Computed values

| Crystal | Space group | Method | Remark | Result | measured |
|---|---|---|---|---|---|
| monoclinic K2MnCr2S6 | Cm, #8 | r2SCAN | the magnetic order is undecided | magnetic moment 0.82 μB/atom | - |
| orthorhombic Sr2Sn | Pnma, #62 | HSE06 | - | theoretical least direct gap 0.58 eV; theoretical band gap with spin-orbit coupling 0.55 eV; density 4.23 g/cm³; energy above competing phases -60 meV/atom | density = 4.29 g/cm³ (NiSiTi type, X-ray diffraction) |